formula  symmetry  functional  remark  E$_{form}$ [eV/atom]
Al$_3$Mg$_2$O$_8$Sc  Cm, No. 8  hybrid DFT (HSE06)  -  -3.1
MoN$_3$NbZr  P$\bar{3}$m1, No. 164  vdW-DF  doubtful: it includes the strain energy of another functional's geometry  -1.2